Calculated properties

Task: estimate the HSE06 result for BaLuP<sub>2</sub>O<sub>8</sub> (P-3m1, no. 164) (at 4 GPa).
Answer: DOS within ~0.4 eV of E<sub>F</sub> 0.613 states/eV per atom

Q: What does HSE06 give for AuSbAs (P213) (at 2 GPa)?
A: The DOS within ~0.4 eV of E<sub>F</sub> is 0.334 states/eV per atom.

Task: estimate the LDA result for Ir<sub>2</sub>Rh<sub>4</sub>Al<sub>3</sub>Ge<sub>3</sub> (Pmmm, no. 47).
Answer: DOS within ~0.4 eV of E<sub>F</sub> 0.358 states/eV per atom

Q: What does rMS-RPBEl give for BaSrRu<sub>2</sub>O<sub>6</sub> (P6<sub>3</sub>/mmc, no. 194) (at 6 GPa)?
A: The DOS within ~0.4 eV of E<sub>F</sub> is 0.552 states/eV per atom.